GGA-PBE run on (101) LaCo₂As₂ surface (space group No. 139), 3.8 Å film finished: DOS within ~0.2 eV of E_F = 0.915 states/eV per atom, spin polarisation near the Fermi level = -66.80 %, max. atomic spin moment m_s = 0.487 Bohr magnetons
revPBE run on PtCoOSe (space group R3m), (11-20) surface, 4.7 Å film finished: DOS within ~0.2 eV of E_F = 1.035 states/eV per atom